DFT results

* tetragonal Cr3RuRh2 (#123): DFT (r2SCAN) (remark: With all its spins parallel, the crystal lies 123 meV per spin above this order in r2SCAN, which is far less than in the model. So its spins don't follow the model, and none of these values can be relied on) θCW -839 K